Simulation summary

## a-Hf0.67La0.22Al0.11O0.88N0.637
r2SCAN+rVV10 results
remark: a learned potential made the glass
mass density (ρ): 8.263 g/cm3
Young's modulus of elasticity: 126 GPa
avg. CN of cations: 5.69
average bond length: 2.199 Å
formation energy E_f: -2.80 eV atom⁻¹

## amorphous 56.1La2O3·30.8Ta2O5·13.1TeO2
r2SCAN+rVV10 results
remark: a learned potential made the glass
mass density (ρ): 6.899 g/cm3
Young's modulus of elasticity: 76.7 GPa
avg. CN of cations: 6.53
average bond length: 2.322 Å
formation energy E_f: -3.37 eV atom⁻¹

## amorphous 56.1HfO2·23Al2O3·20.9Ta2O5
r2SCAN+rVV10 results
remark: a learned potential made the glass
mass density (ρ): 7.540 g/cm3
Young's modulus of elasticity: 139 GPa
avg. CN of cations: 5.76
average bond length: 1.997 Å
formation energy E_f: -3.36 eV atom⁻¹

## a-Si0.78Al0.22O0.329N1.041
r2SCAN+rVV10 results
remark: a learned potential made the glass
mass density (ρ): 2.994 g/cm3
Young's modulus of elasticity: 222 GPa
avg. CN of cations: 4.06
average bond length: 1.755 Å
formation energy E_f: -1.54 eV atom⁻¹

## a-Si0.69Ca0.31O0.432N0.839
r2SCAN+rVV10 results
remark: a learned potential made the glass
mass density (ρ): 2.930 g/cm3
Young's modulus of elasticity: 136 GPa
avg. CN of cations: 4.65
average bond length: 2.027 Å
formation energy E_f: -1.86 eV atom⁻¹

## a-In15Ge13Te72
r2SCAN+rVV10 results
remark: a learned potential made the glass
mass density (ρ): 5.615 g/cm3
Young's modulus of elasticity: 21.3 GPa
mean coordination number (MCN): 2.92
average bond length: 2.803 Å
formation energy E_f: -0.0683 eV atom⁻¹

## amorphous 78.7In2O3·14.8SnO2·6.5Al2O3
r2SCAN+rVV10 results
remark: a learned potential made the glass
mass density (ρ): 6.704 g/cm3
Young's modulus of elasticity: 115 GPa
avg. CN of cations: 5.63
average bond length: 2.138 Å
formation energy E_f: -1.88 eV atom⁻¹

## amorphous Si87Zr13 oxide
r2SCAN+rVV10 results
remark: a learned potential made the glass
mass density (ρ): 2.524 g/cm3
Young's modulus of elasticity: 59.3 GPa
avg. CN of cations: 4.11
average bond length: 1.678 Å
formation energy E_f: -3.04 eV atom⁻¹